DFT results

compound  space group  system  theory  remark  E_surf [J/m²]
Ge3Si6C  Cm  (010) surface, 7.5 Å film  GGA-PBEsol  -  1.4
CuPt-ordered Ga0.5Al0.5As  -  (11-20) surface plane, slab thickness = 8.1 Å  MACE-MPA-0 (machine-learned potential)  -  0.6
beta-Lu2Si2O7  -  (110) surface plane, slab thickness = 5.3 Å  GGA-PBE  -  1.0
wurtzite CdSe  -  (11-20) surface plane, slab thickness = 8.6 Å  revTPSS  doubtful: it includes the strain energy of another functional's geometry  0.2
Al3As2Bi  I-4m2  (100) surface plane, slab thickness = 8.3 Å  LAK  doubtful: it includes the strain energy of another functional's geometry  0.6
vacancy-ordered double perovskite Cs2HfCl6  -  (111) surface plane, slab thickness = 6.0 Å  optB88-vdW  doubtful: it includes the strain energy of another functional's geometry  0.2
zinc-blende MgSe  -  (110) surface plane, slab thickness = 10.5 Å  PW91  doubtful: it includes the strain energy of another functional's geometry  0.5
TiTaSi4  F222  (110) surface plane, slab thickness = 6.2 Å  PET-OMAD-S (machine-learned potential)  -  2.6
vacancy-ordered double perovskite Rb2SnBr6  -  (111) surface plane, slab thickness = 6.4 Å  GGA-PBEsol  doubtful: it includes the strain energy of another functional's geometry  0.1
Ta2N  I41/amd  (110) surface plane, slab thickness = 6.2 Å  LDA  doubtful: it includes the strain energy of another functional's geometry  3.6
MoCo2B4  Immm  (001) surface plane, slab thickness = 12.4 Å  GGA-PBEsol  -  2.7
AlB2P2As  P3m1  (11-20) surface plane, slab thickness = 8.7 Å  r2SCAN+D3(BJ)  doubtful: it includes the strain energy of another functional's geometry  1.2